Calculated properties

InBiS2 [P-6m2] | PET-OMAD-S (machine-learned potential) | cell volume per atom 28 Å^3/atom
IrNiAs [P4/nmm] | PBEsol | cell volume per atom 13 Å^3/atom
HfMoS4 [Cm] | optB88-vdW | cell volume per atom 20 Å^3/atom
NbSi7C8 [P3m1] | PET-OMat-S (machine-learned potential) | cell volume per atom 11 Å^3/atom